## unpassivated clean GaSb(110) surface, reaction H2S(g) → SH* + H* (dissociative adsorption; SH goes to the Ga atom and H to the Sb atom) at two bonded surface atoms (bare Ga and bare Sb), 1.58 nm² cell
r²SCAN+rVV10 results
S-Ga distance at the transition state (a bond that the reaction forms): 2.38 Å
H-Sb distance at the transition state (a bond that the reaction forms): 1.88 Å
S-H distance at the transition state (a bond that the reaction breaks): 1.94 Å
lower bound on the transition state's imaginary frequency: 802 cm-1